Crystal; Symmetry; Case; Functional; Result
Bi2S3 (bismuth sulfide); Pnma; -1% strain applied along the [010] axis; PET-MAD-S 1.6+D3(BJ) (machine-learned potential); "strain energy per atom 0.549 meV/atom; tension-positive uniaxial stress -0.707 GPa"
W2CoPtP2; Pmn21; -; vdW-DF; electronic density of states near the Fermi level (within about 0.4 eV) 0.609 states/eV per atom